Computed values

compound	system	functional	result
second transition state in the aqueous oxidation of the Si-As bond of SiH2(OH)-AsH2 (a cluster model of arsenic-doped silicon) by H2O2 with HF	3 further explicit waters, etchant at 1 mol/L, its parts already together, multistep oxidation; at this point: As-O forms, Si-As breaks, O-O breaks and 2 H transfers	ωB97M-V/SMD//B3LYP-D4	Si-As Wiberg bond order (bond to the leaving group) 0.68; intrinsic atomic orbital charge on the central Si 1.08 e; intrinsic atomic orbital charge on the leaving As -0.23 e
second intermediate in the aqueous cleavage of the Si-As bond of SiF3-AsH2 (a cluster model of arsenic-doped silicon) by water	3 further explicit waters, in pure water, associative path; at this point: adduct	ωB97M-V/SMD//B3LYP-D4	Si-As Wiberg bond order (bond to the leaving group) 0.88; intrinsic atomic orbital charge on the central Si 1.72 e; intrinsic atomic orbital charge on the leaving As -0.15 e; Si-O Wiberg bond order (new bond) 0.65